Calculated properties

CsAcS₂ (P6₃/mmc) by SevenNet-l3i5 (machine-learned potential) → E_form -1.9 eV atom⁻¹
In₄Ga₃P₃As₄ (R3m) by PET-OMat-S (machine-learned potential) → E_form -0.3 eV atom⁻¹
Pb₂H₂Cl₄ (P2₁/c) by HSE06 (remark: doubtful: it includes the strain energy of another functional's geometry) → E_form -0.6 eV atom⁻¹
Mg₂SnS₄ (P3̄m1) by MACE-MPA-0 (machine-learned potential) → E_form -1.0 eV atom⁻¹
Pb₇SnSe₈ (Fm3̄m) by PBEsol → E_form -0.5 eV atom⁻¹
SbS₂ (C2/m) by rev-vdW-DF2 → E_form -0.3 eV atom⁻¹
Fe5Pt4Ni (Pmmm) by MS1 (remark: doubtful: it includes the strain energy of another functional's geometry) → E_form -0.3 eV atom⁻¹
Pb₃CdS₄ (P4̄3m) by r2SCAN → E_form -0.5 eV atom⁻¹
1T''-VTe2 (C2/m) by r2SCAN+rVV10 (remark: doubtful: it includes the strain energy of another functional's geometry) → E_form -0.4 eV atom⁻¹
InAlGe₂O₇ (C2/m) by PBEsol → E_form -2.0 eV atom⁻¹
La₂PdCuSb₂O₂ (P4̄m2) by r2SCAN → E_form -1.9 eV atom⁻¹
TaRh₂B₄ (Immm) by BLYP → E_form -0.4 eV atom⁻¹